pseudomorphic Ir film on Nb(100)
functional: RPBE
remark: the same calculation in r2SCAN+rVV10 missed its lab check on wetting
energy per atom to add monolayer 1 from the unstrained bulk metal (negative if it wets): -1.09 eV
energy per atom to add monolayer 2 from the unstrained bulk metal: 0.92 eV
energy per atom to add monolayer 3 from the unstrained bulk metal: 0.41 eV
change in surface energy from the first monolayer, against the bulk metal: -1.58 J/m²
binding energy per atom of the first monolayer against free atoms (positive if bound): 7.62 eV
energy per atom to bury the first monolayer under the substrate's top layer: 0.38 eV

pseudomorphic Mo film on Au(100)
functional: rev-vdW-DF2
remark: the same calculation in r2SCAN+rVV10 missed its lab check on wetting
energy per atom to add monolayer 1 from the unstrained bulk metal (negative if it wets): 1.81 eV
energy per atom to add monolayer 2 from the unstrained bulk metal: -0.19 eV
energy per atom to add monolayer 3 from the unstrained bulk metal: 0.50 eV
change in surface energy from the first monolayer, against the bulk metal: 3.40 J/m²
binding energy per atom of the first monolayer against free atoms (positive if bound): 4.95 eV
energy per atom to bury the first monolayer under the substrate's top layer: -1.21 eV

pseudomorphic Ru on Ta(110)
functional: GGA-PBEsol
remark: the same calculation in r2SCAN+rVV10 missed its lab check on wetting
energy per atom to add monolayer 1 from the unstrained bulk metal (negative if it wets): -0.09 eV
energy per atom to add monolayer 2 from the unstrained bulk metal: 0.88 eV
energy per atom to add monolayer 3 from the unstrained bulk metal: 0.42 eV
change in surface energy from the first monolayer, against the bulk metal: -0.19 J/m²
binding energy per atom of the first monolayer against free atoms (positive if bound): 7.86 eV
energy per atom to bury the first monolayer under the substrate's top layer: -0.04 eV

pseudomorphic Hf film on Nb(100)
functional: GGA-PBEsol
remark: the same calculation in r2SCAN+rVV10 missed its lab check on wetting
energy per atom to add monolayer 1 from the unstrained bulk metal (negative if it wets): -0.59 eV
energy per atom to add monolayer 2 from the unstrained bulk metal: 0.23 eV
energy per atom to add monolayer 3 from the unstrained bulk metal: 0.08 eV
change in surface energy from the first monolayer, against the bulk metal: -0.89 J/m²
binding energy per atom of the first monolayer against free atoms (positive if bound): 7.65 eV
energy per atom to bury the first monolayer under the substrate's top layer: 0.92 eV

pseudomorphic Au on TiN(111), with a full layer of O in the places of the next N
functional: GGA-PBEsol
remark: the same calculation in r2SCAN+rVV10 missed its lab check on wetting; an idealized termination
energy per atom to add monolayer 1 from the unstrained bulk metal (negative if it wets): 0.89 eV
energy per atom to add monolayer 2 from the unstrained bulk metal: 0.15 eV
energy per atom to add monolayer 3 from the unstrained bulk metal: 0.01 eV
change in surface energy from the first monolayer, against the bulk metal: 1.84 J/m²
binding energy per atom of the first monolayer against free atoms (positive if bound): 2.84 eV

pseudomorphic Ir film on W(110)
functional: RPBE
remark: the same calculation in r2SCAN+rVV10 missed its lab check on wetting
energy per atom to add monolayer 1 from the unstrained bulk metal (negative if it wets): -0.64 eV
energy per atom to add monolayer 2 from the unstrained bulk metal: 0.55 eV
energy per atom to add monolayer 3 from the unstrained bulk metal: 0.26 eV
change in surface energy from the first monolayer, against the bulk metal: -1.41 J/m²
binding energy per atom of the first monolayer against free atoms (positive if bound): 7.17 eV
energy per atom to bury the first monolayer under the substrate's top layer: 0.71 eV

pseudomorphic Ni film on Rh(100)
functional: rev-vdW-DF2
remark: the same calculation in r2SCAN+rVV10 missed its lab check on wetting
energy per atom to add monolayer 1 from the unstrained bulk metal (negative if it wets): -0.05 eV
energy per atom to add monolayer 2 from the unstrained bulk metal: 0.11 eV
energy per atom to add monolayer 3 from the unstrained bulk metal: 0.08 eV
change in surface energy from the first monolayer, against the bulk metal: -0.10 J/m²
energy per atom to bury the first monolayer under the substrate's top layer: 0.18 eV

pseudomorphic Rh film on Cu(111)
functional: rev-vdW-DF2
remark: the same calculation in r2SCAN+rVV10 missed its lab check on wetting
energy per atom to add monolayer 1 from the unstrained bulk metal (negative if it wets): 0.40 eV
energy per atom to add monolayer 2 from the unstrained bulk metal: 0.25 eV
energy per atom to add monolayer 3 from the unstrained bulk metal: 0.22 eV
change in surface energy from the first monolayer, against the bulk metal: 1.13 J/m²
binding energy per atom of the first monolayer against free atoms (positive if bound): 5.71 eV
energy per atom to bury the first monolayer under the substrate's top layer: -0.09 eV

pseudomorphic Nb on clean TaC(100)
functional: RPBE
remark: the same calculation in r2SCAN+rVV10 missed its lab check on wetting
energy per atom to add monolayer 1 from the unstrained bulk metal (negative if it wets): 0.53 eV
change in surface energy from the first monolayer, against the bulk metal: 0.85 J/m²
binding energy per atom of the first monolayer against free atoms (positive if bound): 5.86 eV

pseudomorphic Rh on clean MgO(100)
functional: r²SCAN+rVV10
remark: this method missed its lab check on wetting
energy per atom to add monolayer 1 from the unstrained bulk metal (negative if it wets): 2.36 eV
energy per atom to add monolayer 2 from the unstrained bulk metal: -0.20 eV
energy per atom to add monolayer 3 from the unstrained bulk metal: 0.56 eV
change in surface energy from the first monolayer, against the bulk metal: 4.29 J/m²
binding energy per atom of the first monolayer against free atoms (positive if bound): 3.43 eV

pseudomorphic W film on Re(0001)
functional: rev-vdW-DF2
remark: the same calculation in r2SCAN+rVV10 missed its lab check on wetting
energy per atom to add monolayer 1 from the unstrained bulk metal (negative if it wets): 0.40 eV
energy per atom to add monolayer 2 from the unstrained bulk metal: 0.35 eV
energy per atom to add monolayer 3 from the unstrained bulk metal: 0.42 eV
change in surface energy from the first monolayer, against the bulk metal: 0.98 J/m²
binding energy per atom of the first monolayer against free atoms (positive if bound): 8.33 eV

pseudomorphic Ta on W(100)
functional: GGA-PBEsol
remark: the same calculation in r2SCAN+rVV10 missed its lab check on wetting
energy per atom to add monolayer 1 from the unstrained bulk metal (negative if it wets): -0.70 eV
energy per atom to add monolayer 2 from the unstrained bulk metal: -0.16 eV
energy per atom to add monolayer 3 from the unstrained bulk metal: -0.16 eV
change in surface energy from the first monolayer, against the bulk metal: -1.13 J/m²
binding energy per atom of the first monolayer against free atoms (positive if bound): 9.63 eV
energy per atom to bury the first monolayer under the substrate's top layer: 0.61 eV